Calculated properties

Within PBE0, ordered In$_{0.4}$Al$_{0.6}$P [I$\bar{4}$m2, tetragonal] is found to have a Θ$_D$ (elastic) of 420.2 K.
Pt3Si [Pm-3m] was studied in vdW-DF-C09, where its volume equals 15 Å³ per atom.
Pd$_9$InSb$_2$ [P$\bar{3}$m1, trigonal] (at the lattice parameters of Ni$_9$InSb$_2$) was studied in MACE-MPA-0 (machine-learned potential), where its lowest Γ-point phonon frequency excluding acoustic modes (imaginary reported as negative) equals 109.8 cm-1.
CdZn3Se4 [P-4m2] (-1.5% biaxial strain in the (110) plane) was studied in Stillinger-Weber (force field), where its lowest Γ-point phonon frequency excluding acoustic modes (imaginary reported as negative) equals 62.20 cm-1.
Within r2SCAN, TiZr4 [I4/m] is found to have a 300 K lattice-scattering resistivity in the basal plane of 64.92 μΩ·cm, a phonon-limited resistivity along the c axis at 300 K of 71.01 μΩ·cm, an electron-phonon coupling constant λ of 1.106 and an electron mean free path λ (300 K) of 1.602 nm.
Within GW (G0W0@HSE06), CsRhTe$_2$ [R$\bar{3}$m, rhombohedral] is found to have a calculated E$_g$ of 1.7 eV.
Within r2SCAN, Cd$_4$ZnHgSe$_6$ [Cm, monoclinic] is found to have a formation energy from the elements of -0.7 eV/atom.
Within HSE06, Sc2AgIn [Fm-3m] is found to have a volume of 21 Å³ per atom.
K$_2$Li$_2$TiSe$_4$ [C222, orthorhombic] (sheared by +1.5% between the [100] and [001] axes) was studied in PBEsol, where its strain energy per atom equals 0.218 meV atom⁻¹ and its shearing stress equals 0.177 GPa.
Within HSE06, ScTi$_2$PtN [I4/mcm, tetragonal] is found to have a calculated E$_g$ of 0.0 eV.
Within PBEsol, BaZn$_2$Al [R$\bar{3}$m, rhombohedral] is found to have a density of states within about 0.2 eV of the Fermi energy of 0.649 states/eV per atom, a Fermi velocity averaged over the Fermi surface of 4.966 10⁵ m/s, a G$_H$ of 21.86 GPa, an E$_{VRH}$ of 56.35 GPa, an elastic constant C$_{11}$ of 91.70 GPa and an elastic constant C$_{12}$ of 33.83 GPa.
Within r2SCAN, GaAl$_2$N$_3$ [P6$_3$mc, hexagonal] ((0001) biaxial strain, ε$_∥$ = +1%, ε$_⊥$ = 0) is found to have a mean nearest-neighbour distance of 1.910 angstrom, a shortest bond length from Al to its first coordination sphere of 1.901 angstrom and a maximum first-shell Al–neighbour separation r$_{max}$ of 1.915 angstrom.
BeCu$_2$SnSe$_4$ [I$\bar{4}$2m, tetragonal] (at the lattice parameters of BeCu$_2$SnS$_4$) was studied in WC, where its density of states within about 0.2 eV of the Fermi energy equals 0.040 states/eV per atom.
Within PBEsol, La2In2O2Se3S [Pmc21] is found to have a hole conductivity effective mass (directional harmonic mean) of 1.451 m₀.
Within PET-OMAD-S+D3(BJ) (machine-learned potential), RbScPH [P6$_3$mc, hexagonal] is found to have an elastic constant C$_{44}$ of 18.67 GPa, a polycrystalline Poisson's ratio ν (Hill average) of 0.330, a polycrystalline longitudinal sound velocity of 4.275 km/s, a polycrystalline shear wave velocity of 2.152 km/s and a Θ$_D$ (elastic) of 249.0 K.
Within LDA, B3 MgS is found to have a ΔE relative to P42/mnm of -30.56 meV atom⁻¹.